Computed values

At the HSE06 (partly with r²SCAN force constants) + T-matrix level, a Pt substitutional on Ga in GaN (gallium nitride) (neutral defect with 3 unpaired electrons) (remark: not checked against measurements; leaves out scattering by the defect's spin or reorientation) shows a resonance frequency for phonon scattering of 2.2 THz.
At the RPA@PBEsol//r²SCAN+rVV10 level, H2S/bixbyite-Y2O3(111) (clean surface) (non-dissociative adsorption, θ = 0.52 nm⁻²) (remark: not checked against measurements; at best metastable, as a reacted form is lower in r2SCAN+rVV10) shows an adsorption energy, defined as E(adsorbate/surface) − E(surface) − E(free adsorbate) of -0.28 eV.
According to rev-vdW-DF2, an ordered monolayer of the alkyne C12H5F17 (Si-H* + R-C≡CH → Si-CH=CHR*, R = 1H,1H,2H,2H-perfluorodecyl) on Si(111) surface whose outermost atoms are each bonded to one terminal H (coverage 2.23 molecules nm⁻², 2 per surface cell) has a number of gauche dihedrals in the tail chains of 1 per cell, a mean count of surface attachment bonds of 1 per molecule and a mean d(C_mol–Si_surf) of 1.88 Å.
According to HSE, oxygen vacancy near the HfSiO4/Si(001) interface (0.4 Å into the amorphous HfSiO4 from interface 1, the upper (001) face of Si against HfSiO4, at a site bonded to 1 Hf + 1 Si, Fermi level at the VBM of Si, against O2 molecules) (remark: one site in one model; a lower structure may be missing; not checked against measurements) has an E_form(q = +2) of 4.87 eV.
According to r²SCAN, substitutional Ti in Al (aluminum) (remark: the same calculation in PBEsol missed its lab check) has a triply degenerate eigenvalue of the elastic dipole tensor (> 0 for dilatation of the crystal) of 0.4 eV.
At the transition-state theory on optB88-vdW//r²SCAN+rVV10 level, (cyclopentadienyl)tris(dimethylamido)hafnium adsorbed on a full inhibitor layer of trimethoxy(propyl)silane (bound by Si(nPr)(OMe)3 → SiC5H13O2* + CH2O* + ½ H2; 2.0 per nm²) on W(110) (clean surface) (supercell area of 1.48 nm²) (remark: not checked against measurements; with estimated vibrations) shows an Arrhenius E_des for intact molecular desorption at 250 °C of 1.05 eV, a log10 of the first-order rate constant for molecular desorption in s⁻¹ at 150 °C of 6.6, a log10 of the first-order rate constant for molecular desorption in s⁻¹ at 250 °C of 9.0 and a log10 of the first-order rate constant for molecular desorption in s⁻¹ at 350 °C of 10.6.
According to r²SCAN-D4//ωB97X-D3(BJ), the gas-phase dissociative ionization e⁻ + ZnEt(OEt) → ZnEt⁺ + OEt + 2 e⁻ (remark: not checked against measurements; a structure keeps a stray imaginary mode) has a thermodynamic threshold (T = 0 K) of 10.56 eV.
According to r²SCAN+rVV10, a single Mo adatom on clean RuAl(110) (unreacted on the surface) (remark: this method missed its lab check; the program warned about an electronic state; the slab's magnetism may be an artefact) has an E_bind vs. free atom (> 0 if bound) of 4.52 eV.
According to ωB97M-V//ωB97X-D3(BJ), the gas-phase dissociation ZrF4(NHMe2)⁺ (in loosely held pieces) → ZrF3(NHMe2) + F⁺ (remark: not checked against measurements) has a dissociation energy D_0 of 15.29 eV.
According to ωB97X-D3(BJ), gaseous Se(NH2)⁻ (singlet, anion of: amidoselenium) has an interatomic distance d(Se-N) of 1.947 Å.
At the transition-state theory on HSE06-D3(BJ)//r²SCAN+rVV10 level, the reaction O-H* + HfI4 → O-HfI3* + HI at a full inhibitor layer of bis(dimethylamino)dimethylsilane (bound by SiMe2(NMe2)2 + H* → SiC4H12N* + C2H7N; 2.1 per nm²) on amorphous SiO2 with 4.1 OH/nm² (cell footprint 1.45 nm², gas pressure set to 10 Pa) (remark: not checked against measurements; one patch of a glass that a learned potential made; the slab has a lower form; with estimated vibrations) shows a log10 of the site-normalized net reaction rate in s⁻¹ at 150 °C, with competing channels neglected of 2.5, a log10 of the site-normalized net reaction rate in s⁻¹ at 250 °C, with competing channels neglected of 1.7 and a log10 of the site-normalized net reaction rate in s⁻¹ at 350 °C, with competing channels neglected of 1.1.
According to r²SCAN+rVV10, a freestanding (111)-oriented Hf0.5Zr0.5O2 thin film 8 cation layers thick, cut from the ferroelectric orthorhombic Pca2_1 phase (c-axis polarization, alternating hafnium and zirconium planes, uncovered surfaces) (remark: not checked against measurements) has an average nearest-neighbour bond length in cation plane 1 starting from the polarisation's positive face of 2.109 Å, an average nearest-neighbour bond length in cation plane 2 starting from the polarisation's positive face of 2.130 Å, an average nearest-neighbour bond length in cation plane 3 starting from the polarisation's positive face of 2.132 Å, an average nearest-neighbour bond length in cation plane 4 starting from the polarisation's positive face of 2.131 Å, an average nearest-neighbour bond length in cation plane 5 starting from the polarisation's positive face of 2.131 Å and an average nearest-neighbour bond length in cation plane 6 starting from the polarisation's positive face of 2.130 Å.